optB88-vdW gives Au₂GeO₃ (Cc) a ΔH_f of -0.63 eV per atom.